Simulation summary

Q: What does PBEsol+DMFT give for the (10-10) surface plane of hexagonal RuAl6Si2 (P-62m, no. 189) (5.8 Å thick film)?
A: The maximum dynamically screened moment of a d shell in the paramagnetic state is 0.071 Bohr magnetons, the largest instantaneous d-shell magnetic moment is 1.356 Bohr magnetons and the quasiparticle mass renormalisation is 1.033.

Q: What does PBEsol+DMFT give for tetragonal ScZrRuIn (P4mm, no. 99)?
A: The maximum dynamically screened moment of a d shell in the paramagnetic state is 0.000 Bohr magnetons, the largest instantaneous d-shell magnetic moment is 1.475 Bohr magnetons and the quasiparticle mass renormalisation is 1.024.

Q: What does PBEsol+DMFT give for iron at the cobalt position (Fe(Co)) (site 1 of 2) in tetragonal Mn2IrCo2PtAl2 (P-4m2, no. 115) (1-in-8 replacement)?
A: The maximum dynamically screened moment of a d shell in the paramagnetic state is 3.574 Bohr magnetons and the largest instantaneous d-shell magnetic moment is 3.732 Bohr magnetons.

Q: What does PBEsol+DMFT give for arsenic at the germanium position (As(Ge)) in tetragonal Zr4NiGe (I422, no. 97) (1-in-4 replacement)?
A: The maximum dynamically screened moment of a d shell in the paramagnetic state is 0.076 Bohr magnetons and the largest instantaneous d-shell magnetic moment is 1.050 Bohr magnetons.

Task: estimate the PBEsol+DMFT result for gold at the silver position (Au(Ag)) in tetragonal Mg5RhAg (P4/mmm, no. 123) (1-in-4 replacement).
Answer: maximum dynamically screened moment of a d shell in the paramagnetic state 0.023 Bohr magnetons and largest instantaneous d-shell magnetic moment 0.846 Bohr magnetons

Task: estimate the PBEsol+DMFT result for rhombohedral Ni2AgSn4 (R-3m, no. 166).
Answer: maximum dynamically screened moment of a d shell in the paramagnetic state 0.041 Bohr magnetons, largest instantaneous d-shell magnetic moment 0.949 Bohr magnetons and quasiparticle mass renormalisation 1.106

Task: estimate the PBEsol+DMFT result for orthorhombic RuFeSi (Cmcm, no. 63).
Answer: maximum dynamically screened moment of a d shell in the paramagnetic state 1.205 Bohr magnetons, largest instantaneous d-shell magnetic moment 2.026 Bohr magnetons and quasiparticle mass renormalisation 2.312

Q: What does PBEsol+DMFT give for the (101) surface plane of tetragonal TaNbC2 (I4_1/amd, no. 141) (4.0 Å thick film)?
A: The maximum dynamically screened moment of a d shell in the paramagnetic state is 0.082 Bohr magnetons, the largest instantaneous d-shell magnetic moment is 1.659 Bohr magnetons and the quasiparticle mass renormalisation is 1.054.

Q: What does PBEsol+DMFT give for sulfur at the nitrogen position (S(N)) (site 5 of 5) in trigonal V2W4CN5 (P3m1, no. 156) (20% S doping)?
A: The maximum dynamically screened moment of a d shell in the paramagnetic state is 0.114 Bohr magnetons and the largest instantaneous d-shell magnetic moment is 1.721 Bohr magnetons.

Task: estimate the PBEsol+DMFT result for Hf2Fe3Al (P63/mmc).
Answer: maximum dynamically screened moment of a d shell in the paramagnetic state 0.909 Bohr magnetons and largest instantaneous d-shell magnetic moment 1.953 Bohr magnetons

Q: What does PBEsol+DMFT give for hexagonal VTaGe (P-62m, no. 189)?
A: The maximum dynamically screened moment of a d shell in the paramagnetic state is 0.659 Bohr magnetons, the largest instantaneous d-shell magnetic moment is 1.958 Bohr magnetons and the quasiparticle mass renormalisation is 1.506.

Q: What does PBEsol+DMFT give for trigonal Li2BaMnV2O8 (P-3, no. 147)?
A: The maximum dynamically screened moment of a d shell in the paramagnetic state is 4.760 Bohr magnetons and the largest instantaneous d-shell magnetic moment is 4.786 Bohr magnetons.

Q: What does PBEsol+DMFT give for tetragonal MgRh4NiIn2 (P4/mmm, no. 123)?
A: The maximum dynamically screened moment of a d shell in the paramagnetic state is 0.751 Bohr magnetons and the largest instantaneous d-shell magnetic moment is 1.140 Bohr magnetons.

Q: What does PBEsol+DMFT give for monoclinic HfZr2Cr2N5 (C2/m, no. 12)?
A: The maximum dynamically screened moment of a d shell in the paramagnetic state is 2.343 Bohr magnetons and the largest instantaneous d-shell magnetic moment is 2.779 Bohr magnetons.

Q: What does PBEsol+DMFT give for nickel at the niobium position (Ni(Nb)) in 1T-NbSe2 (11.1% Ni doping)?
A: The maximum dynamically screened moment of a d shell in the paramagnetic state is 0.205 Bohr magnetons and the largest instantaneous d-shell magnetic moment is 1.713 Bohr magnetons.

Q: What does PBEsol+DMFT give for the (11-20) surface plane of rhombohedral Sr2PtNiO6 (R-3, no. 148) (5.6 Å thick film)?
A: The maximum dynamically screened moment of a d shell in the paramagnetic state is 0.055 Bohr magnetons and the largest instantaneous d-shell magnetic moment is 1.254 Bohr magnetons.

Q: What does PBEsol+DMFT give for a neutral Co vacancy in Ta4CoP (P4/mcc) (24-atom cell)?
A: The maximum dynamically screened moment of a d shell in the paramagnetic state is 0.114 Bohr magnetons and the largest instantaneous d-shell magnetic moment is 1.455 Bohr magnetons.

Task: estimate the PBEsol+DMFT result for sulfur at the nitrogen position (S(N)) (site 4 of 7) in rhombohedral Zr2Ti2Cr3N7 (R3m, no. 160) (14.3% S doping).
Answer: maximum dynamically screened moment of a d shell in the paramagnetic state 2.680 Bohr magnetons and largest instantaneous d-shell magnetic moment 2.944 Bohr magnetons

Q: What does PBEsol+DMFT give for Zn5NiSe8 (F-43m)?
A: The maximum dynamically screened moment of a d shell in the paramagnetic state is 0.216 Bohr magnetons, the largest instantaneous d-shell magnetic moment is 1.130 Bohr magnetons and the quasiparticle mass renormalisation is 1.101.

Q: What does PBEsol+DMFT give for tetragonal MnCu4ZnAl2 (P4/mmm, no. 123)?
A: The maximum dynamically screened moment of a d shell in the paramagnetic state is 3.096 Bohr magnetons and the largest instantaneous d-shell magnetic moment is 3.324 Bohr magnetons.

Task: estimate the PBEsol+DMFT result for vanadium at the copper position in chalcopyrite CuAlS2 (1-in-10 replacement).
Answer: maximum dynamically screened moment of a d shell in the paramagnetic state 3.695 Bohr magnetons and largest instantaneous d-shell magnetic moment 3.768 Bohr magnetons

Q: What does PBEsol+DMFT give for the (11-20) surface of PdPt2NiGe2 (P3m1) (4.0 Å film)?
A: The maximum dynamically screened moment of a d shell in the paramagnetic state is 0.239 Bohr magnetons, the largest instantaneous d-shell magnetic moment is 1.009 Bohr magnetons and the quasiparticle mass renormalisation is 1.304.

Q: What does PBEsol+DMFT give for the (001) surface plane of GdFeO3-type YVO3 (5.2 Å thick film)?
A: The maximum dynamically screened moment of a d shell in the paramagnetic state is 1.906 Bohr magnetons and the largest instantaneous d-shell magnetic moment is 2.135 Bohr magnetons.

Task: estimate the PBEsol+DMFT result for a neutral chromium vacancy (V(Cr)) (6-fold site) in hexagonal Cr3GaC2 (P6_3/mmc, no. 194) (48-atom simulation cell).
Answer: maximum dynamically screened moment of a d shell in the paramagnetic state 0.828 Bohr magnetons and largest instantaneous d-shell magnetic moment 2.086 Bohr magnetons